Computed values

Task: estimate the PBEsol+SOC result for CoNiCu6 (P4/mmm, #123).
Answer: net magnetization 0.18 μ_B/atom

Q: What does DFT-r2SCAN give for FeNi2Al4 (I4/mmm)?
A: The net magnetization is 0.21 μ_B/atom.

Task: estimate the DFT-HSE06 result for Co2P2O7 (P21/c).
Answer: net magnetization 0.55 μ_B/atom

Q: What does DFT (LDA) give for Mn3Se4 (Fd-3m)?
A: The net magnetization is 0.44 μ_B/atom.